Simulation summary

Q: What does r2SCAN on HSE06 geometries give for the V$_{\mathrm{Sn}}$–Nb$_{\mathrm{Sn}}$ center in rutile SnO$_{2}$ (charge -2, spin 1/2, about C1 symmetry, nucleus: Sn with 6 O at 1.93 to 2.12 Å, 2.1 Å from the atom with the most spin) (remark: the isotropic part lacks core polarization)?
A: The isotropic ¹¹⁹Sn hyperfine coupling constant A$_{iso}$ is 172 MHz and the axial component b of the tin-119 hyperfine tensor (A∥ = A$_{iso}$ + 2b) is 6.03 MHz.